DFT results

C₅NbTa₂Ti₂ [R3m, #160] was studied in r2SCAN meta-GGA, where its states at Fermi level with spin-orbit coupling equals 0.29 per eV per atom and its cohesive energy with spin-orbit coupling equals 7.68 eV/atom.
Al₂Mg₅Sr [Immm, #71] was studied in r2SCAN meta-GGA, where its formation energy equals -0.08 eV per atom.
CaPu2Cl8 [C2/m] was studied in r2SCAN+rVV10, where its nearest neighbours (Ca–Cl) equals 2.70 Å and its nearest neighbours (Pu–Cl) equals 2.73 Å.
Within r2SCAN+U, FeO₇P₂ [P-1, #2] is found to have an energy above hull of 120 meV/atom and a density of 2.96 g/cm³.